1. gaseous BMe3(OMe2), name: (dimethyl ether)trimethylboron: ωB97X-D3(BJ) B-C distance (center to ligand) 1.604 Å, B-O distance 1.876 Å, smallest C-B-C angle 114 degrees, largest C-B-C angle 117 degrees, smallest C-B-O angle 101 degrees, largest C-B-O angle 103 degrees
2. the gas-phase ligand exchange BBr(CH2CH3)2 + Zn(C2H5)2 → B(CH2CH3)3 + Zn(C2H5)Br: ωB97X-D3(BJ) B-C distance (new bond in the first product) 1.58 Å, B-C Mayer bond order (new bond in the first product) 1.12, Hirshfeld charge on the B in the first product 0.19 e, Zn-Br distance (new bond in the second product) 2.24 Å, Zn-Br Mayer bond order (new bond in the second product) 1.04, Hirshfeld charge on the Zn in the second product 0.48 e
3. gaseous BMe2(SiMe3), name: dimethyl(trimethylsilyl)borane: ωB97X-D3(BJ) B-C distance (center to ligand) 1.571 Å, B-Si distance 2.028 Å, C-B-C angle 120 degrees, smallest C-B-Si angle 119 degrees, largest C-B-Si angle 122 degrees